Task: estimate the HSE06 result for a neutral Na vacancy in NaLuRuH6 in F-43m (36-atom cell, from the pure elements) (remark: doubtful: it includes the strain energy of another functional's geometry).
Answer: ΔE_f 4.02 eV

Task: estimate the r²SCAN+D4 result for C substituting for N (site 2 of 4) in In2AlN3 in R3 (1 in 24).
Answer: ΔE_sub 3.91 eV